Computed values

[r2SCAN+rVV10] amorphous Ta2O5 with a surface OH density of 4.7 nm⁻², Cl atom (in ClH2Si; bonded to Si; accepting an H bond from O) of reacted SiH2Cl2 (split into ClH2Si (on O) and Cl (on Ta)), surface coverage 0.79 nm⁻² (remark: one small patch, and a learned potential made the glass; the surface is metastable, as it has a lower form; other products may be lower): Cl-Si bond distance = 2.08 Å, acceptor···H separation in the H bond accepted from O–H = 2.40 Å, height z (z = 0 at the top heavy atom of the adsorbate-free surface) = 1.1 Å